Simulation summary

With HSE06 hybrid DFT, we obtain for the (100) facet of orthorhombic ZrRh₂ intermetallic in Pnma (8.3-Å-thick slab) a work function Φ of 3.82 eV.

With DFT (PBEsol), we obtain for the (010) surface of Sr2SiO4 in Fddd (12.7 Å film) a surface energy of 1.13 J m⁻².